ordered Sc₀.₈Al₀.₂N (Immm) was studied in DFT-r2SCAN, where its calculated E_g equals 0.60 eV.

InBNP (P3m1) ((0001) biaxial strain, ε = -1.6%) was studied in PET-MAD-S 1.6+D3(BJ) (machine-learned potential), where its E_strain equals 6.772 meV atom⁻¹ and its mean in-plane normal stress in the tension-positive convention equals -5.175 GPa.